Within r²SCAN on HSE06 geometries, the C_Si–Si_C complex in 4H-carborundum (4H polytype, charge +1, spin 1/2, on the hexagonal site of C and the quasi-cubic site of Si, about Cs symmetry, nucleus: C with 3 C at 1.64 to 1.65 Å and 1 Si at 1.84 Å, part of the defect, 1.84 Å from the atom with the most spin) (remark: in a test radical the isotropic part was over 25% off the all-electron value) is found to have an isotropic ¹³C hyperfine coupling a of -3.46 MHz and an axial ¹³C hyperfine coupling b (A∥ = a + 2b) of 0.80 MHz.
Within DD-PBE0 on HSE06 geometries, the B_C–N_C complex in diamond (carbon) (charge -1, spin 1/2, about Cs symmetry, nucleus: C with 3 C at 1.48 Å, with the most spin) is found to have an isotropic ¹³C hyperfine coupling a of 186 MHz, an axial ¹³C hyperfine coupling b (A∥ = a + 2b) of 60.2 MHz and a net spin on the atom (in its Voronoi cell) of 0.506 electrons.